Task: estimate the ωB97X-D3(BJ) result for the pre-reaction complex of the gas-phase ligand exchange MoCl4 + SiH(CH3)3 → MoHCl3 + SiCl(CH3)3 (triplet).
Answer: Mo-Cl distance (bond that the reaction breaks) 2.25 Å, Mo-Cl Mayer bond order (bond that the reaction breaks) 1.06, Si-H distance (bond that the reaction breaks) 1.52 Å, Si-H Mayer bond order (bond that the reaction breaks) 0.60, Mo-H distance (bond that the reaction forms) 1.91 Å and Mo-H Mayer bond order (bond that the reaction forms) 0.28

Task: estimate the HSEsol result for Mg on Ga's site in β-Ga2O3 [C2/m] (in its lowest form at each charge) (remark: not checked against measurements).
Answer: relaxation volume (charge +1, Fermi level at the valence band top) 5.5 Å³ and relaxation volume (charge +1, Fermi level at the conduction band bottom) 12.6 Å³

Task: estimate the harmonic transition-state theory on optB88-vdW//rev-vdW-DF2 result for surface decomposition of SiHCH3* to SiCH3* + H* on the Si termination of tetragonal-phase MoSi2(112) (remark: the same calculation in rev-vdW-DF2 missed its lab check on barriers).
Answer: log10 of the forward rate constant in s⁻¹ (200 °C) 6.3, log10 of the forward rate constant in s⁻¹ (300 °C) 7.4 and log10 of the forward rate constant in s⁻¹ (400 °C) 8.3

Task: estimate the LAK + Boltzmann transport with a constant mean free path result for AuCu3-type YSn3 [Pm-3m] (r2SCAN structure) (remark: not checked against measurements).
Answer: transverse orbital magnetoresistance Δρ/ρ (averaged over three axes, with field times mean free path at 100 T nm) 2.4 %, transverse orbital magnetoresistance Δρ/ρ (averaged over three axes, with field times mean free path at 1000 T nm) 52 %, longitudinal orbital magnetoresistance Δρ/ρ (averaged over three axes, with field times mean free path at 100 T nm) 1.8 % and longitudinal orbital magnetoresistance Δρ/ρ (averaged over three axes, with field times mean free path at 1000 T nm) 24 %

Task: estimate the HISS result for a Si dangling bond (backed by two Si and one Ge) near the interface of HfO2/SiO2 on Si0.75Ge0.25(001) strained to Si (0.5 Å into the Si0.75Ge0.25 from interface 1, the upper (001) face of Si0.75Ge0.25 against SiO2, Fermi level at the VBM of Si0.75Ge0.25, against H2 molecules) (remark: one site in one model; not checked against measurements).
Answer: formation energy from the H-passivated site (charge +1) 1.30 eV, formation energy from the H-passivated site (charge 0) 1.26 eV and formation energy from the H-passivated site (charge -1) 2.15 eV

Q: What does B2GP-PLYP-D3(BJ)//ωB97X-D3(BJ) give for the gas-phase dissociation SnH3(tBu) → SnH2(tBu) + H (remark: not checked against measurements)?
A: The bond dissociation energy at 0 K is 3.12 eV.

Task: estimate the PBEsol ΔSCF on r²SCAN geometries result for the Sn–H complex (Sn_Ge–H_i) in germanium-I (at the measured lattice, charge -1, atom: Ge with 1 H at 1.66 Å, 3 Ge at 2.43 Å and 1 Sn at 2.81 Å, 1.7 Å from the defect) (remark: such values missed their lab check; one k-point can split like atoms by about 0.3 eV).
Answer: core-level Ge 2p binding-energy shift (relative to the perfect crystal) -0.45 eV

Task: estimate the rev-vdW-DF2 result for the reaction Pt(CH3C(O)CHC(CH2)O)(acac)* → Pt(acac)* + CH3C(O)CHC(CH2)O* on Si-terminated PtSi(011) (axes b < a < c) (acac: acetylacetonate) (remark: this method missed its lab check; the barrier may be far too high, as the path may not begin at the reactant's lowest pose).
Answer: activation barrier from the adsorbed reactant 0.48 eV

Q: What does HSE06 hybrid DFT give for an As-on-B antisite in zinc-blende boron arsenide (in its lowest form at each charge) (remark: not checked against measurements)?
A: The relaxation volume (charge +2, Fermi level at the valence band top) is 17.1 Å³, the relaxation volume (charge +2, Fermi level at the conduction band bottom) is 15.0 Å³, the slope of the formation energy with tensile biaxial strain in the (001) plane (charge +2, Fermi level at the valence band top) is -237 meV/% and the slope of the formation energy with tensile strain under uniaxial stress along [110] (charge +2, Fermi level at the valence band top) is -116 meV/%.

Task: estimate the r²SCAN+rVV10 result for Al_6 cluster supported on a WSe2 monolayer (lowest heaped or upright form).
Answer: shortest Al-Al distance within the cluster 2.55 Å, shortest distance to a surface Se atom 2.87 Å, net Bader charge on the cluster 0.77 e, net Hirshfeld spin moment on the cluster 0.0 μB and adhesion energy against the free cluster frozen in this shape (positive if bound) 1.45 eV

Task: estimate the r²SCAN+rVV10 result for Ta adatom on free-standing 1L 1H-MoS2 with one top-face S atom exchanged for O (remark: not checked against measurements; a lower state that displaces an atom of the sheet isn't counted).
Answer: barrier to pass through the sheet from its deepest site 2.94 eV

Q: What does transition-state theory on ωB97M-V//r²SCAN+rVV10 give for Mo(CO)6 adsorbed on a full inhibitor layer of 1,2,4-triazole (bound by triazole + OH* → C2H2N3* + H2O; 2.7 per nm²) on OH-terminated amorphous Al2O3 (7.2 OH nm⁻²) (1.11 nm² cell) (remark: not checked against measurements; one patch of a glass that a learned potential made; the slab has a lower form; with estimated vibrations)?
A: The Arrhenius activation energy of molecular desorption (250 °C) is 0.76 eV, the log10 of the rate constant of molecular desorption in s⁻¹ (150 °C) is 7.3, the log10 of the rate constant of molecular desorption in s⁻¹ (250 °C) is 9.1 and the log10 of the rate constant of molecular desorption in s⁻¹ (350 °C) is 10.3.

Task: estimate the PBE0-D3(BJ)/SMD//B3LYP-D4 result for the aqueous cleavage of the Si-N bond of SiF3-NHSi(OH)3 (a cluster model of silicon nitride) by HF2⁻ (3 further explicit waters, etchant at 1 mol/L, associative path) (remark: this method missed its lab check; the change with temperature is unreliable; ωB97M-V's Si-N barriers are far below those from measured etch rates).
Answer: log10 of the Eyring rate per bond in s⁻¹ (80 °C, 1 mol/L of etchant) 9.0

Q: What does G0W0@r²SCAN + r²SCAN relaxation energies give for a Bi substitutional on Ti in rutile titania (remark: spin-orbit coupling matters here, and is left out; the host's gap is unsure; not converged with the cell's size; not checked against measurements)?
A: The transition level above valence band (+1/-1) is 1.65 eV.

Task: estimate the harmonic transition-state theory on RPBE//rev-vdW-DF2 result for the reaction Ru(Me-amd)(CO)2* → Ru(CO)2* + Me-amd* on Ru(10-15) (Me-amd: N,N'-dimethylacetamidinate).
Answer: log10 of the forward rate constant in s⁻¹ (200 °C) 13.0, log10 of the forward rate constant in s⁻¹ (300 °C) 13.1, log10 of the forward rate constant in s⁻¹ (400 °C) 13.1 and log10 of the backward rate constant in s⁻¹ (300 °C, per site at unit coverages) 6.9

Q: What does rev-vdW-DF2 give for Sn(NMe2)4 adsorbed on W(110), with half a layer of O in threefold hollows (2×1) (coverage 0.88 per nm², reacted: split into SnC6H18N3 (on W) and C2H6N (on W), 1 Sn-N bond opened) (remark: not checked against measurements; other products may be lower)?
A: The reactive adsorption energy from the gas (negative if exothermic) is -2.46 eV.